DFT results

* In-Ga-Zn oxide (amorphous, 3:1:1 metal atomic ratio), O atom (neighbours Ga at 1.92 Å (which has 5 O), In at 2.08 Å (4 O), Zn at 2.09 Å (5 O), In at 2.22 Å (6 O)), defect-free, quenched sample 8, 1 eV broadening, energy scale calibrated to ZnO's measured peak: LAK with a full core hole on r2SCAN geometries (remark: such values missed their lab check; a learned potential made the glass) X-ray absorption onset E_onset at the O K edge (0.25 Mb criterion) 531.95 eV, center of mass of the O K-edge XAS spectrum between 528 and 548 eV 538.43 eV, position of the 1st of 3 absorption peaks at the O K edge 535.2 eV, position of the 2nd of 3 oxygen K-edge absorption peaks 537.3 eV, hν at O K-edge XAS peak 3 of 3 542.3 eV
* amorphous In-Ga oxide (In:Ga = 2:1), O atom (neighbours Ga at 1.84 Å (which has 4 O), In at 2.14 Å (6 O), In at 2.15 Å (5 O)), defect-free, quenched sample 3, 1 eV broadening, energy scale calibrated to ZnO's measured peak: r2SCAN with half a core hole (remark: such values missed their lab check; a learned potential made the glass) X-ray absorption onset E_onset at the O K edge (0.25 Mb criterion) 531.95 eV, center of mass of the O K-edge XAS spectrum between 528 and 548 eV 538.49 eV, position of the 1st of 3 absorption peaks at the O K edge 534.5 eV, position of the 2nd of 3 oxygen K-edge absorption peaks 536.7 eV, hν at O K-edge XAS peak 3 of 3 540.3 eV
* a-Ga-Zn-O (cation ratio Ga:Zn = 2:1), O atom (of a hydroxyl; neighbours Zn at 1.91 Å (which has 4 O), Ga at 2.03 Å (5 O); H at 0.974 Å; 0.97 Å from the defect) at interstitial H (charge +1; as a hydroxyl; nearest metals Zn at 2.4 Å, Zn at 2.5 Å, Ga at 2.6 Å, Zn at 2.7 Å and Ga at 3.0 Å), 1 eV broadening, energy scale calibrated to ZnO's measured peak: r2SCAN with half a core hole (remark: such values missed their lab check; a learned potential made the glass; includes a lasting rearrangement of the glass) X-ray absorption onset E_onset at the O K edge (0.25 Mb criterion) 533.68 eV, center of mass of the O K-edge XAS spectrum between 528 and 548 eV 540.06 eV, energy position E_max of the only O K-edge XAS maximum 538.8 eV
* In-Ga-Zn oxide (amorphous, 4:1:1 metal atomic ratio), O atom (neighbours Ga at 1.94 Å (which has 5 O), In at 2.11 Å (5 O), In at 2.13 Å (5 O)), defect-free, quenched sample 5, 1 eV broadening, energy scale calibrated to ZnO's measured peak: r2SCAN with half a core hole (remark: such values missed their lab check; a learned potential made the glass) X-ray absorption onset E_onset at the O K edge (0.25 Mb criterion) 530.83 eV, center of mass of the O K-edge XAS spectrum between 528 and 548 eV 538.66 eV, position of the 1st of 4 absorption peaks at the O K edge 534.1 eV, position of the 2nd of 4 oxygen K-edge absorption peaks 539.0 eV, hν at O K-edge XAS peak 3 of 4 540.9 eV, O K-edge XAS peak position (4th of 4 peaks) 545.0 eV
* In-Ga-Zn oxide (amorphous, 2:1:2 metal atomic ratio), O atom (of a hydroxyl; neighbours In at 2.07 Å (which has 6 O), In at 2.17 Å (5 O); H at 0.979 Å; 0.98 Å from the defect) at interstitial H (charge +1; as a hydroxyl; nearest metals In at 2.5 Å, In at 2.5 Å, In at 2.7 Å, Zn at 3.0 Å and In at 3.3 Å), 1 eV broadening, energy scale calibrated to ZnO's measured peak: r2SCAN with a full core hole (remark: such values missed their lab check; a learned potential made the glass) X-ray absorption onset E_onset at the O K edge (0.25 Mb criterion) 533.05 eV, center of mass of the O K-edge XAS spectrum between 528 and 548 eV 539.15 eV, position of the 1st of 3 absorption peaks at the O K edge 534.4 eV, position of the 2nd of 3 oxygen K-edge absorption peaks 536.5 eV, hν at O K-edge XAS peak 3 of 3 539.5 eV
* a-Ga-Zn-O (cation ratio Ga:Zn = 1:5), O atom (neighbours Ga at 1.93 Å (which has 4 O), Zn at 1.99 Å (4 O), Zn at 2.06 Å (5 O), Zn at 2.16 Å (4 O)), defect-free, quenched sample 6, 1 eV broadening, energy scale calibrated to ZnO's measured peak: r2SCAN with half a core hole (remark: such values missed their lab check; a learned potential made the glass) X-ray absorption onset E_onset at the O K edge (0.25 Mb criterion) 532.40 eV, center of mass of the O K-edge XAS spectrum between 528 and 548 eV 538.64 eV, energy position E_max of the only O K-edge XAS maximum 535.1 eV
* a-In-Zn-O (cation ratio In:Zn = 1:1), O atom (neighbours In at 2.12 Å (which has 6 O), In at 2.18 Å (6 O), In at 2.27 Å (6 O), In at 2.45 Å (6 O)), defect-free, quenched sample 5, 1 eV broadening, energy scale calibrated to ZnO's measured peak: r2SCAN with half a core hole (remark: such values missed their lab check; a learned potential made the glass) X-ray absorption onset E_onset at the O K edge (0.25 Mb criterion) 531.10 eV, center of mass of the O K-edge XAS spectrum between 528 and 548 eV 537.94 eV, position of the 1st of 3 absorption peaks at the O K edge 533.3 eV, position of the 2nd of 3 oxygen K-edge absorption peaks 537.6 eV, hν at O K-edge XAS peak 3 of 3 539.5 eV
* amorphous-phase In2O3, O atom (neighbours In at 2.17 Å (which has 6 O), In at 2.18 Å (6 O), In at 2.29 Å (6 O), In at 2.37 Å (6 O)), defect-free, quenched sample 5, 1 eV broadening, energy scale calibrated to ZnO's measured peak: LAK with a full core hole on r2SCAN geometries (remark: such values missed their lab check; a learned potential made the glass) X-ray absorption onset E_onset at the O K edge (0.25 Mb criterion) 531.04 eV, center of mass of the O K-edge XAS spectrum between 528 and 548 eV 538.07 eV, position of the 1st of 2 absorption peaks at the O K edge 532.9 eV, position of the 2nd of 2 oxygen K-edge absorption peaks 537.6 eV
* low-density a-InGaZnO4 (ρ = 4.75 g/cm³), O atom (neighbours In at 2.06 Å (which has 5 O), In at 2.09 Å (5 O), In at 2.13 Å (6 O)), defect-free, quenched sample 3, rearranged to a lower form, 1 eV broadening, energy scale calibrated to ZnO's measured peak: r2SCAN with half a core hole (remark: such values missed their lab check; a learned potential made the glass) X-ray absorption onset E_onset at the O K edge (0.25 Mb criterion) 530.97 eV, center of mass of the O K-edge XAS spectrum between 528 and 548 eV 538.47 eV, position of the 1st of 2 absorption peaks at the O K edge 533.5 eV, position of the 2nd of 2 oxygen K-edge absorption peaks 539.7 eV
* In-Ga-Zn oxide (amorphous, 2:1:3 metal atomic ratio), O atom (of a hydroxyl; neighbours In at 2.16 Å (which has 6 O), In at 2.20 Å (6 O), In at 2.36 Å (6 O); H at 0.975 Å; 0.98 Å from the defect) at interstitial H (charge +1; as a hydroxyl; nearest metals In at 2.5 Å, Zn at 2.6 Å, In at 2.6 Å, Zn at 2.7 Å and Zn at 2.8 Å), 1 eV broadening, energy scale calibrated to ZnO's measured peak: r2SCAN with a full core hole (remark: such values missed their lab check; a learned potential made the glass) X-ray absorption onset E_onset at the O K edge (0.25 Mb criterion) 533.50 eV, center of mass of the O K-edge XAS spectrum between 528 and 548 eV 539.24 eV, position of the 1st of 3 absorption peaks at the O K edge 535.6 eV, position of the 2nd of 3 oxygen K-edge absorption peaks 537.6 eV, hν at O K-edge XAS peak 3 of 3 540.3 eV
* In-Ga-Zn oxide (amorphous, 10:1:1 metal atomic ratio), O atom (neighbours Ga at 1.81 Å (which has 4 O), Zn at 1.88 Å (4 O), In at 2.15 Å (5 O); 3.6 Å from the defect) at an O vacancy (charge 0; the missing O was bonded to 2 In and 1 Ga; nearest metals In at 1.7 Å, Ga at 1.8 Å, In at 2.6 Å, Zn at 3.7 Å and Ga at 3.8 Å), 1 eV broadening, energy scale calibrated to ZnO's measured peak: r2SCAN with a full core hole (remark: such values missed their lab check; a learned potential made the glass) X-ray absorption onset E_onset at the O K edge (0.25 Mb criterion) 532.14 eV, center of mass of the O K-edge XAS spectrum between 528 and 548 eV 538.71 eV, position of the 1st of 3 absorption peaks at the O K edge 533.9 eV, position of the 2nd of 3 oxygen K-edge absorption peaks 538.7 eV, hν at O K-edge XAS peak 3 of 3 543.0 eV
* a-In-Zn-O (cation ratio In:Zn = 1:2), O atom (neighbours Zn at 1.93 Å (which has 4 O), Zn at 1.96 Å (4 O), In at 2.22 Å (6 O), In at 2.32 Å (5 O)), defect-free, quenched sample 1, 1 eV broadening, energy scale calibrated to ZnO's measured peak: r2SCAN with half a core hole (remark: such values missed their lab check; a learned potential made the glass) X-ray absorption onset E_onset at the O K edge (0.25 Mb criterion) 531.57 eV, center of mass of the O K-edge XAS spectrum between 528 and 548 eV 538.61 eV, position of the 1st of 4 absorption peaks at the O K edge 534.1 eV, position of the 2nd of 4 oxygen K-edge absorption peaks 536.3 eV, hν at O K-edge XAS peak 3 of 4 539.6 eV, O K-edge XAS peak position (4th of 4 peaks) 546.3 eV
* In-Ga-Zn oxide (amorphous, 2:3:1 metal atomic ratio), O atom (neighbours Ga at 1.86 Å (which has 4 O), Ga at 1.87 Å (4 O), In at 2.20 Å (6 O)), defect-free, quenched sample 6, 1 eV broadening, energy scale calibrated to ZnO's measured peak: r2SCAN with a full core hole (remark: such values missed their lab check; a learned potential made the glass) X-ray absorption onset E_onset at the O K edge (0.25 Mb criterion) 532.60 eV, center of mass of the O K-edge XAS spectrum between 528 and 548 eV 538.21 eV, energy position E_max of the only O K-edge XAS maximum 535.4 eV
* a-In-Ga-O (cation ratio In:Ga = 1:5), O atom (neighbours Ga at 1.81 Å (which has 4 O), Ga at 1.86 Å (4 O), Ga at 2.11 Å (5 O)), defect-free, quenched sample 6, 1 eV broadening, energy scale calibrated to ZnO's measured peak: r2SCAN with a full core hole (remark: such values missed their lab check; a learned potential made the glass) X-ray absorption onset E_onset at the O K edge (0.25 Mb criterion) 532.59 eV, center of mass of the O K-edge XAS spectrum between 528 and 548 eV 539.09 eV, position of the 1st of 3 absorption peaks at the O K edge 534.2 eV, position of the 2nd of 3 oxygen K-edge absorption peaks 539.7 eV, hν at O K-edge XAS peak 3 of 3 544.8 eV
* a-Ga-Zn-O (cation ratio Ga:Zn = 1:1), O atom (neighbours Ga at 1.82 Å (which has 4 O), Ga at 1.83 Å (4 O), Zn at 1.96 Å (4 O)), defect-free, quenched sample 3, 1 eV broadening, energy scale calibrated to ZnO's measured peak: LAK with a full core hole on r2SCAN geometries (remark: such values missed their lab check; a learned potential made the glass) X-ray absorption onset E_onset at the O K edge (0.25 Mb criterion) 532.81 eV, center of mass of the O K-edge XAS spectrum between 528 and 548 eV 538.62 eV, position of the 1st of 2 absorption peaks at the O K edge 536.3 eV, position of the 2nd of 2 oxygen K-edge absorption peaks 538.4 eV
* In-Ga-Zn oxide (amorphous, 1:3:2 metal atomic ratio), O atom (neighbours Ga at 1.85 Å (which has 4 O), Ga at 1.87 Å (4 O), In at 2.13 Å (5 O)), defect-free, quenched sample 7, 1 eV broadening, energy scale calibrated to ZnO's measured peak: LAK with a full core hole on r2SCAN geometries (remark: such values missed their lab check; a learned potential made the glass) X-ray absorption onset E_onset at the O K edge (0.25 Mb criterion) 532.49 eV, center of mass of the O K-edge XAS spectrum between 528 and 548 eV 538.72 eV, position of the 1st of 5 absorption peaks at the O K edge 534.0 eV, position of the 2nd of 5 oxygen K-edge absorption peaks 535.5 eV, hν at O K-edge XAS peak 3 of 5 537.7 eV, O K-edge XAS peak position (4th of 5 peaks) 540.5 eV
* In-Ga-Zn oxide (amorphous, 4:2:3 metal atomic ratio), O atom (neighbours Ga at 2.04 Å (which has 5 O), Zn at 2.06 Å (4 O), In at 2.11 Å (4 O), In at 2.26 Å (6 O); 2.77 Å from the defect) at an O vacancy (charge +2; the missing O was bonded to 1 In, 1 Ga and 1 Zn; nearest metals In at 2.3 Å, Zn at 2.7 Å, Zn at 2.7 Å, Ga at 3.2 Å and Ga at 3.4 Å), 1 eV broadening, energy scale calibrated to ZnO's measured peak: LAK with a full core hole on r2SCAN geometries (remark: such values missed their lab check; a learned potential made the glass; includes a lasting rearrangement of the glass) X-ray absorption onset E_onset at the O K edge (0.25 Mb criterion) 530.42 eV, center of mass of the O K-edge XAS spectrum between 528 and 548 eV 538.58 eV, position of the 1st of 4 absorption peaks at the O K edge 530.7 eV, position of the 2nd of 4 oxygen K-edge absorption peaks 534.4 eV, hν at O K-edge XAS peak 3 of 4 541.2 eV, O K-edge XAS peak position (4th of 4 peaks) 544.0 eV
* In-Ga-Zn oxide (amorphous, 3:2:1 metal atomic ratio), O atom (neighbours Ga at 1.87 Å (which has 4 O), Ga at 1.93 Å (4 O), In at 2.13 Å (6 O); 1.46 Å from the defect) at an O vacancy (charge +2; the missing O was bonded to 1 In and 2 Ga; nearest metals Ga at 1.7 Å, In at 2.4 Å, Ga at 2.9 Å, Ga at 3.0 Å and In at 3.4 Å), 1 eV broadening, energy scale calibrated to ZnO's measured peak: LAK with a full core hole on r2SCAN geometries (remark: such values missed their lab check; a learned potential made the glass; includes a lasting rearrangement of the glass) X-ray absorption onset E_onset at the O K edge (0.25 Mb criterion) 532.23 eV, center of mass of the O K-edge XAS spectrum between 528 and 548 eV 538.18 eV, position of the 1st of 2 absorption peaks at the O K edge 534.5 eV, position of the 2nd of 2 oxygen K-edge absorption peaks 536.4 eV
* a-In-Zn-O (cation ratio In:Zn = 5:1), O atom (neighbours Zn at 1.98 Å (which has 4 O), In at 2.08 Å (5 O), In at 2.15 Å (6 O)), defect-free, quenched sample 3, 1 eV broadening, energy scale calibrated to ZnO's measured peak: r2SCAN with half a core hole (remark: such values missed their lab check; a learned potential made the glass) X-ray absorption onset E_onset at the O K edge (0.25 Mb criterion) 531.05 eV, center of mass of the O K-edge XAS spectrum between 528 and 548 eV 538.38 eV, position of the 1st of 3 absorption peaks at the O K edge 533.4 eV, position of the 2nd of 3 oxygen K-edge absorption peaks 536.7 eV, hν at O K-edge XAS peak 3 of 3 545.2 eV
* amorphous In-Ga oxide (In:Ga = 1:1), mean spectrum of 8 random O atoms, defect-free, quenched sample 7, 1 eV broadening, energy scale calibrated to ZnO's measured peak: r2SCAN with a full core hole (remark: such values missed their lab check; a learned potential made the glass) X-ray absorption onset E_onset at the O K edge (0.25 Mb criterion) 532.06 eV, center of mass of the O K-edge XAS spectrum between 528 and 548 eV 538.60 eV, position of the 1st of 2 absorption peaks at the O K edge 533.8 eV, position of the 2nd of 2 oxygen K-edge absorption peaks 538.5 eV
* In-Ga-Zn oxide (amorphous, 5:1:6 metal atomic ratio), O atom (neighbours Zn at 1.92 Å (which has 4 O), In at 2.12 Å (6 O), Zn at 2.16 Å (5 O), In at 2.16 Å (5 O)), defect-free, quenched sample 7, 1 eV broadening, energy scale calibrated to ZnO's measured peak: LAK with a full core hole on r2SCAN geometries (remark: such values missed their lab check; a learned potential made the glass) X-ray absorption onset E_onset at the O K edge (0.25 Mb criterion) 531.57 eV, center of mass of the O K-edge XAS spectrum between 528 and 548 eV 538.76 eV, position of the 1st of 3 absorption peaks at the O K edge 533.2 eV, position of the 2nd of 3 oxygen K-edge absorption peaks 538.9 eV, hν at O K-edge XAS peak 3 of 3 544.6 eV
* amorphous In-Zn oxide (In:Zn = 2:1), O atom (neighbours In at 2.02 Å (which has 4 O), In at 2.08 Å (5 O), In at 2.32 Å (6 O), In at 2.44 Å (6 O); 2.48 Å from the defect) at an O vacancy (charge +2; the missing O was bonded to 3 In; nearest metals In at 2.3 Å, In at 2.3 Å, In at 2.4 Å, Zn at 3.1 Å and In at 3.6 Å), 1 eV broadening, energy scale calibrated to ZnO's measured peak: LAK with a full core hole on r2SCAN geometries (remark: such values missed their lab check; a learned potential made the glass) X-ray absorption onset E_onset at the O K edge (0.25 Mb criterion) 530.43 eV, center of mass of the O K-edge XAS spectrum between 528 and 548 eV 538.08 eV, position of the 1st of 3 absorption peaks at the O K edge 530.7 eV, position of the 2nd of 3 oxygen K-edge absorption peaks 534.0 eV, hν at O K-edge XAS peak 3 of 3 538.4 eV
* In-Ga-Zn oxide (amorphous, 1:1:2 metal atomic ratio), O atom (neighbours Ga at 1.82 Å (which has 4 O), Ga at 1.86 Å (4 O), Zn at 1.98 Å (4 O)), defect-free, quenched sample 8, 1 eV broadening, energy scale calibrated to ZnO's measured peak: r2SCAN with half a core hole (remark: such values missed their lab check; a learned potential made the glass) X-ray absorption onset E_onset at the O K edge (0.25 Mb criterion) 532.91 eV, center of mass of the O K-edge XAS spectrum between 528 and 548 eV 539.02 eV, energy position E_max of the only O K-edge XAS maximum 536.1 eV
* a-Ga-Zn-O (cation ratio Ga:Zn = 5:1), O atom (of a hydroxyl; neighbours Ga at 1.89 Å (which has 4 O), Ga at 1.90 Å (4 O); H at 0.991 Å; 0.99 Å from the defect) at interstitial H (charge +1; as a hydroxyl; nearest metals Ga at 2.4 Å, Ga at 2.5 Å, Ga at 2.7 Å, Ga at 3.1 Å and Ga at 3.4 Å), 1 eV broadening, energy scale calibrated to ZnO's measured peak: LAK with a full core hole on r2SCAN geometries (remark: such values missed their lab check; a learned potential made the glass; includes a lasting rearrangement of the glass) X-ray absorption onset E_onset at the O K edge (0.25 Mb criterion) 534.43 eV, center of mass of the O K-edge XAS spectrum between 528 and 548 eV 539.65 eV, position of the 1st of 3 absorption peaks at the O K edge 536.2 eV, position of the 2nd of 3 oxygen K-edge absorption peaks 537.8 eV, hν at O K-edge XAS peak 3 of 3 543.8 eV
* amorphous In-Ga-Zn oxide (In:Ga:Zn = 1:3:6), O atom (neighbours Zn at 1.95 Å (which has 4 O), Zn at 1.96 Å (4 O), Zn at 2.01 Å (4 O), Zn at 2.11 Å (4 O); 2.0 Å from the defect) at an O vacancy (charge +2; the missing O was bonded to 1 Ga and 3 Zn; nearest metals Zn at 2.0 Å, Zn at 2.1 Å, Zn at 2.1 Å, Ga at 2.5 Å and Zn at 3.2 Å), 1 eV broadening, energy scale calibrated to ZnO's measured peak: r2SCAN with a full core hole (remark: such values missed their lab check; a learned potential made the glass) X-ray absorption onset E_onset at the O K edge (0.25 Mb criterion) 531.93 eV, center of mass of the O K-edge XAS spectrum between 528 and 548 eV 538.61 eV, position of the 1st of 4 absorption peaks at the O K edge 533.3 eV, position of the 2nd of 4 oxygen K-edge absorption peaks 536.9 eV, hν at O K-edge XAS peak 3 of 4 541.9 eV, O K-edge XAS peak position (4th of 4 peaks) 545.4 eV
* amorphous In-Zn oxide (In:Zn = 1:3), O atom (neighbours Zn at 2.09 Å (which has 4 O), In at 2.17 Å (6 O), In at 2.26 Å (6 O), In at 2.27 Å (6 O), Zn at 2.34 Å (4 O)), defect-free, quenched sample 7, rearranged to a lower form, 1 eV broadening, energy scale calibrated to ZnO's measured peak: r2SCAN with a full core hole (remark: such values missed their lab check; a learned potential made the glass) X-ray absorption onset E_onset at the O K edge (0.25 Mb criterion) 531.61 eV, center of mass of the O K-edge XAS spectrum between 528 and 548 eV 538.25 eV, position of the 1st of 3 absorption peaks at the O K edge 533.1 eV, position of the 2nd of 3 oxygen K-edge absorption peaks 535.9 eV, hν at O K-edge XAS peak 3 of 3 537.7 eV
* amorphous Ga-Zn oxide (Ga:Zn = 1:2), O atom (neighbours Zn at 1.93 Å (which has 4 O), Zn at 2.01 Å (4 O), Zn at 2.03 Å (4 O), Zn at 2.27 Å (4 O)), defect-free, quenched sample 1, 1 eV broadening, energy scale calibrated to ZnO's measured peak: LAK with a full core hole on r2SCAN geometries (remark: such values missed their lab check; a learned potential made the glass) X-ray absorption onset E_onset at the O K edge (0.25 Mb criterion) 531.58 eV, center of mass of the O K-edge XAS spectrum between 528 and 548 eV 538.09 eV, position of the 1st of 2 absorption peaks at the O K edge 533.8 eV, position of the 2nd of 2 oxygen K-edge absorption peaks 537.0 eV
* a-In-Zn-O (cation ratio In:Zn = 1:5), O atom (neighbours Zn at 1.98 Å (which has 4 O), Zn at 2.01 Å (4 O), Zn at 2.02 Å (4 O), Zn at 2.14 Å (4 O), Zn at 2.24 Å (4 O); 2.37 Å from the defect) at an O vacancy (charge +2; the missing O was bonded to 4 Zn; nearest metals Zn at 1.7 Å, Zn at 2.4 Å, Zn at 2.7 Å, Zn at 2.9 Å and In at 3.1 Å), 1 eV broadening, energy scale calibrated to ZnO's measured peak: r2SCAN with half a core hole (remark: such values missed their lab check; a learned potential made the glass; includes a lasting rearrangement of the glass) X-ray absorption onset E_onset at the O K edge (0.25 Mb criterion) 532.04 eV, center of mass of the O K-edge XAS spectrum between 528 and 548 eV 538.62 eV, position of the 1st of 2 absorption peaks at the O K edge 535.0 eV, position of the 2nd of 2 oxygen K-edge absorption peaks 544.8 eV
* amorphous In-Ga oxide (In:Ga = 1:2), O atom (neighbours Ga at 1.84 Å (which has 5 O), Ga at 1.93 Å (5 O), Ga at 2.07 Å (5 O)), defect-free, quenched sample 1, 1 eV broadening, energy scale calibrated to ZnO's measured peak: LAK with a full core hole on r2SCAN geometries (remark: such values missed their lab check; a learned potential made the glass) X-ray absorption onset E_onset at the O K edge (0.25 Mb criterion) 532.44 eV, center of mass of the O K-edge XAS spectrum between 528 and 548 eV 538.73 eV, position of the 1st of 2 absorption peaks at the O K edge 534.3 eV, position of the 2nd of 2 oxygen K-edge absorption peaks 537.0 eV
* In-Ga-Zn oxide (amorphous, 1:4:1 metal atomic ratio), O atom (neighbours Ga at 1.82 Å (which has 4 O), Zn at 1.87 Å (4 O), Zn at 1.95 Å (4 O)), defect-free, quenched sample 6, rearranged to a lower form, 1 eV broadening, energy scale calibrated to ZnO's measured peak: r2SCAN with half a core hole (remark: such values missed their lab check; a learned potential made the glass) X-ray absorption onset E_onset at the O K edge (0.25 Mb criterion) 532.49 eV, center of mass of the O K-edge XAS spectrum between 528 and 548 eV 538.81 eV, energy position E_max of the only O K-edge XAS maximum 537.2 eV
* amorphous In-Ga-Zn oxide (In:Ga:Zn = 2:1:1), O atom (of a hydroxyl; neighbours In at 2.13 Å (which has 4 O), In at 2.39 Å (6 O), In at 2.57 Å (6 O); H at 0.968 Å; 0.97 Å from the defect) at interstitial H (charge +1; as a hydroxyl; nearest metals In at 2.6 Å, In at 2.8 Å, In at 2.8 Å, In at 3.0 Å and Ga at 3.1 Å), 1 eV broadening, energy scale calibrated to ZnO's measured peak: r2SCAN with a full core hole (remark: such values missed their lab check; a learned potential made the glass) X-ray absorption onset E_onset at the O K edge (0.25 Mb criterion) 532.88 eV, center of mass of the O K-edge XAS spectrum between 528 and 548 eV 538.87 eV, position of the 1st of 2 absorption peaks at the O K edge 535.1 eV, position of the 2nd of 2 oxygen K-edge absorption peaks 541.4 eV
* amorphous In-Ga-Zn oxide (In:Ga:Zn = 2:2:1), O atom (neighbours Ga at 1.85 Å (which has 4 O), Ga at 1.91 Å (5 O), In at 2.27 Å (6 O)), defect-free, quenched sample 5, 1 eV broadening, energy scale calibrated to ZnO's measured peak: LAK with a full core hole on r2SCAN geometries (remark: such values missed their lab check; a learned potential made the glass) X-ray absorption onset E_onset at the O K edge (0.25 Mb criterion) 532.52 eV, center of mass of the O K-edge XAS spectrum between 528 and 548 eV 538.41 eV, position of the 1st of 4 absorption peaks at the O K edge 534.5 eV, position of the 2nd of 4 oxygen K-edge absorption peaks 536.3 eV, hν at O K-edge XAS peak 3 of 4 540.5 eV, O K-edge XAS peak position (4th of 4 peaks) 543.7 eV